DFT results

| Formula | Functional | Barrier height for holes going from the film to the substrate [eV] | Barrier height for electrons going from the substrate to the film [eV] |
|---|---|---|---|
| magnesium oxide (100) with a rhombohedral germanium telluride (112̄0) overlayer | r²SCAN+rVV10 with HSE06 band edges | 1.71 | -4.28 |